C7 Hf3 Nb3 Ti1 (space group Cm, No. 8), neutral hafnium vacancy (VHf) (site 3 of 3), 42 atoms/cell
functional: PBEsol
average DOS within approximately ±0.4 eV of the Fermi level: 0.293 states/eV per atom

Cu3Au-type MnPt3
functional: LDA (VWN)
average DOS within approximately ±0.4 eV of the Fermi level: 0.875 states/eV per atom
spin polarization ratio near the Fermi energy: 40.89 %
maximum local spin moment: 3.637 μ_B
lab value: ordered moment 3.6 μB (Cu3Au type, for Mn, 77 K, neutron diffraction and magnetization)

Hf2 Ni9 Y1 (space group C2/m, No. 12), neutral nickel vacancy (VNi) (site 2 of 3), 36 atoms/cell
functional: r2SCAN+rVV10
average DOS within approximately ±0.4 eV of the Fermi level: 0.906 states/eV per atom

Ag1 Au4 Cu2 (space group Pbam, No. 55)
functional: r2SCAN+SOC
average DOS within approximately ±0.4 eV of the Fermi level: 0.306 states/eV per atom

TaCu4Zn5 (space group P4/mmm), neutral Cu-on-Zn antisite (site 1 of 3), 40-atom cell
functional: BEEF-vdW
average DOS within approximately ±0.4 eV of the Fermi level: 0.300 states/eV per atom

Ag3 Ca1 Sr1 (space group Cmcm, No. 63), hafnium incorporated on the calcium sublattice (HfCa), on 1 of 6 sublattice sites
functional: BEEF-vdW
average DOS within approximately ±0.4 eV of the Fermi level: 0.519 states/eV per atom

bcc vanadium
functional: r2SCAN+D3(BJ)-ATM
average DOS within approximately ±0.4 eV of the Fermi level: 1.568 states/eV per atom

L12 TiRh3, gold incorporated on the rhodium sublattice (AuRh), on 1 of 24 sublattice sites
functional: PBEsol
average DOS within approximately ±0.4 eV of the Fermi level: 0.845 states/eV per atom

Ag8 Ni1 (space group I4/mmm, No. 139), neutral oxygen interstitial (O_i), 27 atoms/cell
functional: PBEsol
average DOS within approximately ±0.4 eV of the Fermi level: 0.419 states/eV per atom
spin polarization ratio near the Fermi energy: -1.47 %
total spin moment per cell: 0.181 μ_B
maximum local spin moment: 0.127 μ_B

Al2 Cu1 Se4 (space group P-42m, No. 111)
functional: HSE06
average DOS within approximately ±0.4 eV of the Fermi level: 0.411 states/eV per atom

Ca2Au4Ga3Sn (space group P-4m2), neutral Ca vacancy, 30-atom cell
functional: PBEsol
remark: doubtful: it relaxed to a cell whose proportions differ from the given one's by over 8%
average DOS within approximately ±0.4 eV of the Fermi level: 0.403 states/eV per atom

Mn8 Nb2 Ti1 Zr1 (space group P3m1, No. 156)
functional: r²SCAN
remark: doubtful: the cells may be in different spin or electronic states, so their differences needn't come from the stated change
average DOS within approximately ±0.4 eV of the Fermi level: 1.342 states/eV per atom
polycrystalline shear modulus in the Voigt-Reuss-Hill approximation: 44.17 GPa
aggregate Young's modulus Y (VRH): 124.9 GPa
ΔE_mix vs. P-3m1 ZrNbMn4 and P-3m1 TiNbMn4: 109.9 meV per atom

CoNi3Si8 (space group Cmmm)
functional: PBEsol
average DOS within approximately ±0.4 eV of the Fermi level: 0.220 states/eV per atom

Al2 Cu1 Mo1 (space group Cmmm, No. 65)
functional: HSE06
average DOS within approximately ±0.4 eV of the Fermi level: 0.291 states/eV per atom

Ba1 Ga2 Ni1 (space group Cmcm, No. 63)
functional: r2SCAN+rVV10
average DOS within approximately ±0.4 eV of the Fermi level: 0.541 states/eV per atom

N7 Ti5 Zr2 (space group R-3m, No. 166), lead incorporated on the titanium sublattice (PbTi) (site 3 of 3), with 20% lead
functional: r2SCAN+SOC
average DOS within approximately ±0.4 eV of the Fermi level: 0.287 states/eV per atom